Fe-Pt-Ni compound Fe3PtNi3 [R3m] / r²SCAN / mean density of states in a window of roughly ±0.2 eV centred on E_F: 0.851 states/eV per atom / degree of spin polarisation around E_F: -67.48 % / largest local spin magnetic moment μ_spin: 3.038 μB
In4PAs2Sb [R3m], +3% biaxial strain in the (0001) plane, other dimensions held / GGA-PBEsol / avg. NN distance r_NN: 2.665 Å / shortest In–neighbor distance in the first coordination shell: 2.581 Å / d_max from In to its first coordination shell: 2.854 Å
BaHfSn2O7 [Imma] / GGA-PBEsol / m_h* (harmonic average over directions): 1.034 m_e
Ni-Ag compound NiAg [R-3m], +0.5% axial strain in the [0001] direction / GGA-PBEsol / mean transverse strain ε_trans: -0.128 %